CoCp2 adsorbed on bare α-Al2O3(0001), coverage 0.73 per nm², intact / HSE06-D3//r²SCAN+rVV10 (remark: not checked against measurements; partly dissociated, with a bond stretched by over 18%; a dense layer's value rather than a lone molecule's) / E_ads (negative for stable adsorption): -1.97 eV
CH3Cl* on Al/Sc-terminated Al3Sc(111) / rev-vdW-DF2 (remark: this method missed its lab check) / adsorption energy (negative values indicate binding): -0.60 eV / ΔE_f (vs. CH4(g), HCl(g), H2(g)): 0.24 eV
Si-terminated PtSi(011) slab (axes b < a < c) carrying adsorbed N2 / RPBE//rev-vdW-DF2 (remark: the same calculation in rev-vdW-DF2 missed its lab check) / adsorption energy (negative values indicate binding): 0.04 eV / formation energy (reference species: NH3(g), H2(g)): 1.65 eV
tmeda adsorbed on Ni/Si-terminated NiSi(111), tmeda: tetramethylethylenediamine / optB88-vdW//rev-vdW-DF2 (remark: the same calculation in rev-vdW-DF2 missed its lab check) / adsorption energy (negative values indicate binding): -1.78 eV / ΔE_f (vs. CH4(g), NH3(g), H2(g)): 3.93 eV
SiH2I2 on a (2×1)-O overlayer at threefold hollows on Mo(110), θ_O = 1/2 ML, 0.89 intact molecules per nm² / vdW-DF2 (remark: not checked against measurements; at best metastable, as a reacted form is lower in r2SCAN+rVV10) / E_ads (negative for stable adsorption): -0.60 eV
C2H2 adsorbed on Rh(111) precovered with 11.9 O per nm², 1.01 nm² cell / r²SCAN+rVV10//rev-vdW-DF2 (remark: the same calculation in rev-vdW-DF2 missed its lab check on clean surfaces; the layer rearranges into a higher form than its reference, and a lower one may exist; the slab's lower magnetic state isn't used) / adsorption energy (negative values indicate binding): -1.98 eV / adsorption energy difference from the bare surface (positive if weaker): 1.17 eV
Ir(hfac)(CO)2 adsorbed on Ir(111), hfac: hexafluoroacetylacetonate / r²SCAN+rVV10//rev-vdW-DF2 (remark: the same calculation in rev-vdW-DF2 missed its lab check) / adsorption energy (negative values indicate binding): -3.62 eV / formation energy (reference states: Ir(s), CH4(g), H2O(g), HF(g), H2(g)): 11.91 eV
HfF4 on an a-HfO2 surface with an OH density of 6.7 nm⁻², 0.84 intact molecules per nm² / rev-vdW-DF2//r²SCAN+rVV10 (remark: not checked against measurements; one small patch, and a learned potential made the glass) / E_ads (negative for stable adsorption): -2.69 eV
EtI adsorbed on amorphous SiO2 with 4.1 Si-CH3 per nm², 0.69 intact molecules per nm² / r²SCAN+rVV10 (remark: not checked against measurements; one small patch, and a learned potential made the glass) / E_ads (negative for stable adsorption): -0.50 eV
W(NtBu)2(NMe2)2 adsorbed on TiN(111), with a full layer of O in the places of the next N, coverage 0.68 per nm², intact / vdW-DF2 (remark: not checked against measurements; an idealized termination; a bond of the surface opens) / E_ads (negative for stable adsorption): -2.15 eV
pyridine adsorbed on Ru(0001), with a full layer of H in fcc hollows, 0.99 intact molecules per nm² / vdW-DF2 (remark: not checked against measurements) / E_ads (negative for stable adsorption): -0.42 eV
SiBr3I(ads) on NbSi2(10-12) with Si termination / r²SCAN+rVV10//rev-vdW-DF2 (remark: the same calculation in rev-vdW-DF2 missed its lab check) / adsorption energy (negative values indicate binding): -0.65 eV / reaction energy of formation from gaseous HBr, SiH4, HI and H2: -3.68 eV
WOF adsorbed on W(110) / rev-vdW-DF2 (remark: this method missed its lab check) / adsorption energy (negative values indicate binding): -6.38 eV / formation energy taking W(s), HF(g), H2O(g) and H2(g) as the reference states: -2.27 eV
Si(100)-(2×1) with one OH and one H on each dimer (OH all on the same side of the row) and adsorbed B2H6, 0.85 intact molecules per nm² / r²SCAN+rVV10 (remark: not checked against measurements) / E_ads (negative for stable adsorption): -0.25 eV
atomic N adsorbed on fluorinated rutile TiO2(110), with 5.2 terminal F and 5.2 bridging F per nm², at an adsorbate coverage of 0.87 per square nanometre / RPBE-D3//r²SCAN+rVV10 (remark: not checked against measurements; depends on the slab's thickness; the surface is metastable, as it has a lower form) / E_ads (negative for stable adsorption): -0.30 eV / E_ads (vs. ½ N2): 4.76 eV
H2S on C-type (bixbyite) Y2O3(111) after fluorination to 3.1 bridging F per square nanometre, 0.52 intact molecules per nm² / r²SCAN+rVV10 (remark: not checked against measurements; at best metastable, as a reacted form is lower in r2SCAN+rVV10) / E_ads (negative for stable adsorption): -0.69 eV
atomic Cl adsorbed on bare WC(0001), ending in W, coverage 1.14 per nm² / vdW-DF2 (remark: the same calculation in r2SCAN+rVV10 missed its lab check) / E_ads (negative for stable adsorption): -3.95 eV / E_ads (vs. ½ Cl2): -2.81 eV
SiI4(ads) on TaSi2(10-12) with Si termination / optB88-vdW//rev-vdW-DF2 (remark: the same calculation in rev-vdW-DF2 missed its lab check; some starts fell apart, so it may be short-lived) / adsorption energy (negative values indicate binding): -0.87 eV / ΔE_f (vs. HI(g), SiH4(g), H2(g)): -3.61 eV
RuO4 adsorbate on a fluorinated wurtzite-type ZnO(10-10) slab, 11.9 F atoms/nm², 0.75 intact molecules per nm² / HSE06-D3//r²SCAN+rVV10 (remark: not checked against measurements; the surface is metastable, as it has a lower form) / E_ads (negative for stable adsorption): -0.32 eV
TaF5 on clean Ge(100)-p(2×2) with buckled dimers, 0.78 intact molecules per nm² / RPBE-D3//r²SCAN+rVV10 (remark: the same calculation in r2SCAN+rVV10 missed its lab check; counts from the monomer, though the vapour can be largely dimers) / E_ads (negative for stable adsorption): -0.62 eV
H2(ads) on Si-terminated t-MoSi2(112) with preadsorbed Si (12.1 nm⁻²), cell cross-section 1.24 nm^2 / rev-vdW-DF2 (remark: this method missed its lab check on clean surfaces) / adsorption energy (negative values indicate binding): -0.07 eV / adsorption energy difference from the bare surface (positive if weaker): -0.01 eV
H adatom on clean Nb(110), at an adsorbate coverage of 0.81 per square nanometre / RPBE (remark: the same calculation in r2SCAN+rVV10 missed its lab check) / E_ads (negative for stable adsorption): -3.09 eV / E_ads (vs. ½ H2): -0.80 eV
Mo(C6H6)2 adsorbed on bare Cu(111), coverage 1.14 per nm², intact / r²SCAN+rVV10 (remark: this method missed its lab check) / E_ads (negative for stable adsorption): -1.05 eV
Ni(iPr-amd)2 adsorbed on Al/Ni-terminated NiAl(110) precovered with 0.6 iPr-amd per nm², 1.64 nm² cell, iPr-amd: N,N'-diisopropylacetamidinate / rev-vdW-DF2 (remark: this method missed its lab check on clean surfaces) / adsorption energy (negative values indicate binding): -1.09 eV
BF3 on freestanding 1L-MoS2, 0.72 intact molecules per nm² / rev-vdW-DF2//r²SCAN+rVV10 (remark: not checked against measurements) / E_ads (negative for stable adsorption): -0.21 eV
(2,4-dimethylpentadienyl)(ethylcyclopentadienyl)ruthenium adsorbed on bare α-MoO3(010), 0.77 intact molecules per nm² / r²SCAN+rVV10 (remark: not checked against measurements; electrons probably enter the slab's conduction band, so it's sensitive to the cell and method) / E_ads (negative for stable adsorption): -1.12 eV
atomic Cl on Co(0001) / r²SCAN+rVV10//rev-vdW-DF2 (remark: the same calculation in rev-vdW-DF2 missed its lab check) / adsorption energy (negative values indicate binding): -4.02 eV / formation energy (reference species: HCl(g), H2(g)): -1.75 eV
atomic H adsorbed on fluorinated MgO(111), with 13.1 bridging F per nm², at an adsorbate coverage of 1.09 per square nanometre / rev-vdW-DF2//r²SCAN+rVV10 (remark: not checked against measurements) / E_ads (negative for stable adsorption): -0.05 eV / E_ads (vs. ½ H2): 2.38 eV
atomic O adsorbed on bare bixbyite In2O3(111), at an adsorbate coverage of 0.56 per square nanometre / r²SCAN+rVV10 (remark: not checked against measurements; a bond of the surface opens) / E_ads (negative for stable adsorption): -2.21 eV / E_ads (vs. ½ O2): 0.62 eV
ZnEt2 adsorbed on a free monolayer of h-BN, 0.74 intact molecules per nm² / ωB97M-V//r²SCAN+rVV10 (remark: not checked against measurements) / E_ads (negative for stable adsorption): -0.55 eV
atomic F adsorbed on θ-TaN(0001), with a full layer of NH in the places of the next N, coverage 1.12 per nm² / r²SCAN+rVV10 (remark: not checked against measurements; an idealized termination; at best metastable, as a reacted form is lower in r2SCAN+rVV10; a bond of the surface opens) / E_ads (negative for stable adsorption): -3.50 eV / E_ads (vs. ½ F2): -2.64 eV
InMe3 adsorbed on bare β-Si3N4(0001), coverage 0.67 per nm², intact / ωB97M-V//r²SCAN+rVV10 (remark: not checked against measurements; partly dissociated, with a bond stretched by over 18%; the surface is metastable, as it has a lower form; at best metastable, as a reacted form is lower in r2SCAN+rVV10) / E_ads (negative for stable adsorption): -3.27 eV